Calculations on V solute in HfN (Fm-3m, cubic) (rich limits from the elemental reference phases or the onset of spontaneous vacancy formation, neglecting secondary compound phases) with optB86b-vdW on r²SCAN geometries (remark: the same calculation in r2SCAN missed its lab check) yield an activation energy for Hf-vacancy-mediated diffusion at equilibrium under Hf-rich conditions, referenced to the most stable site of 5.31 eV and an equilibrium activation energy Q for diffusion via Hf vacancies in the N-rich limit, measured from its lowest-energy site of 3.65 eV.